According to DFT (LDA), antipolar orthorhombic (Pbca) Hf0.75Zr0.25O2 with Ca on 6.25% of the cation sites and compensating vacancies on 3.12% of the O sites (stress-free, one quasi-random Hf23Zr7Ca2O62 cell) (remark: not checked against measurements) has a relative energy with respect to the ferroelectric Pca2_1 phase of -20.9 meV per formula unit.
At the DFT (LDA) level, monoclinic (P21/c) ZrO2 with C on 1.56% of the anion sites and compensating vacancies on 1.56% of the O sites (stress-free, Zr32CO62 cell) (remark: not checked against measurements) shows a relative energy with respect to the ferroelectric Pca2_1 phase of -47.9 meV per formula unit.
At the DFT (PBEsol) level, P21/c HfO2 with 6.25% of the cations replaced by Al and 3.12% by Mo (stress-free, Hf29Al2MoO64 SQS supercell, one configuration) (remark: not checked against measurements) shows a relative energy with respect to the ferroelectric Pca2_1 phase of -55.6 meV per formula unit.
At the DFT (PBEsol) level, P21/c ZrO2 with 6.25% of the cations replaced by Ca and 12.5% by Ta (stress-free, Zr26Ta4Ca2O64 SQS supercell, one configuration) (remark: not checked against measurements) shows a relative energy with respect to the ferroelectric Pca2_1 phase of -63.3 meV per formula unit.
At the r²SCAN+rVV10 level, P21/c Hf0.5Zr0.5O2 with 12.5% of the cations replaced by Y and 6.25% by W (stress-free, Hf13Zr13Y4W2O64 SQS supercell, one configuration) (remark: not checked against measurements) shows a relative energy with respect to the ferroelectric Pca2_1 phase of -29.7 meV per formula unit.
At the r²SCAN+rVV10 level, non-polar orthorhombic (Pbcn) ZrO2 with N on 3.12% of the anion sites and Cl on 3.12% of the anion sites (relaxed lattice, Zr32O60N2Cl2 simulation cell) (remark: not checked against measurements) shows a relative energy with respect to the ferroelectric Pca2_1 phase of 64.7 meV per formula unit.
At the HSE06 on r²SCAN+rVV10 geometries level, P21/c ZrO2 with 3.12% of the cations replaced by Sr and 3.12% by W (stress-free, Zr30SrWO64 SQS supercell, one configuration) (remark: not checked against measurements) shows a relative energy with respect to the ferroelectric Pca2_1 phase of -49.9 meV per formula unit.
At the HSE06 on r²SCAN+rVV10 geometries level, P21/c monoclinic Hf0.5Zr0.5O2 in which N occupies 1.56% and F occupies 1.56% of the anion sites (stress-free, Hf16Zr16O62NF SQS supercell, one configuration) (remark: not checked against measurements) shows a relative energy with respect to the ferroelectric Pca2_1 phase of -68.7 meV per formula unit.
At the DFT (r2SCAN) level, HfO2:Gd,F (P21/c monoclinic) with 6.25% cation-site Gd and 3.12% anion-site F (stress-free, Hf30Gd2O62F2 SQS supercell, one configuration) (remark: not checked against measurements) shows a relative energy with respect to the ferroelectric Pca2_1 phase of -50.2 meV per formula unit.